{"compound": "orthorhombic GaTeBr", "space_group": "Pnma", "method": "HSE06+D3", "enthalpy of formation [eV per atom]": -0.6}
{"compound": "orthorhombic Ba2Si5N8", "space_group": "Pmn21", "method": "DFT-r2SCAN", "enthalpy of formation [eV per atom]": -1.4}
{"compound": "orthorhombic Ti2B2C", "space_group": "Cmcm", "method": "DFT-r2SCAN", "enthalpy of formation [eV per atom]": -0.9}
{"compound": "monoclinic Ca3Sc2Ta2Mo3O20", "space_group": "C2/c", "method": "DFT-HSE06", "enthalpy of formation [eV per atom]": -2.8}
{"compound": "cubic ordered In0.875Ga0.125P", "space_group": "F-43m", "method": "r2SCAN+rVV10", "enthalpy of formation [eV per atom]": -0.4}
{"compound": "trigonal BaMgZnP2", "space_group": "P3m1", "method": "r2SCANh", "enthalpy of formation [eV per atom]": -1.0}
{"compound": "cubic K2TiTeO6", "space_group": "Fm-3m", "method": "DFT-r2SCAN", "enthalpy of formation [eV per atom]": -2.1}
{"compound": "WRe3Co", "space_group": "Amm2", "method": "DFT-r2SCAN", "enthalpy of formation [eV per atom]": 0.2}
{"compound": "cubic Y3Al3Cr2O12", "space_group": "Ia-3d", "method": "r2SCAN+U", "enthalpy of formation [eV per atom]": -3.4}
{"compound": "monoclinic ordered AgGeSbSe2.5S0.5", "space_group": "P21", "method": "DFT-r2SCAN", "enthalpy of formation [eV per atom]": -0.2}
{"compound": "rhombohedral NaPt2S3", "space_group": "R-3m", "method": "optB86b-vdW", "enthalpy of formation [eV per atom]": -0.6}
{"compound": "tetragonal P4Se4", "space_group": "I-42m", "method": "rev-vdW-DF2", "enthalpy of formation [eV per atom]": 0.0}
{"compound": "orthorhombic HfGeSe3", "space_group": "Pnma", "method": "r2SCAN+rVV10", "enthalpy of formation [eV per atom]": -1.0}
{"compound": "cubic magnesium telluride", "space_group": "F-43m", "method": "DFT-HSE06", "enthalpy of formation [eV per atom]": -1.0, "measured": "MgTe (phase not stated): formation enthalpy -50 kcal/mol (298 K)"}
{"compound": "tetragonal Cu2PuO4", "space_group": "I41/a", "method": "r2SCAN+U", "enthalpy of formation [eV per atom]": -2.0}
{"compound": "NaAlSi7P2", "space_group": "R3m", "method": "DFT-HSE06", "enthalpy of formation [eV per atom]": -0.2}